Computed values

crystal & space group & system & method & remark & elastic strain energy per atom under a tensile strain of 15% [meV/atom] & elastic strain energy per atom under a tensile strain of 17.5% [meV/atom] \\
\hline
ruthenium (Ru) & P6₃/mmc, hexagonal & ordered Al-for-Ru substitution (1 per 16 Ru sites), neutral Ru15Al cell of symmetry P-6m2, in tension along [0001], other stresses relaxed & r2SCAN meta-GGA & run without spin, though a magnetic state lies lower at the highest stress & 299.2 & 363.2 \\